| compound | symmetry | theory | average volume per atom [Å³ per atom] |
|---|---|---|---|
| BeO₇S₂ | P-42₁m, tetragonal | r2SCAN+rVV10 | 11.6 |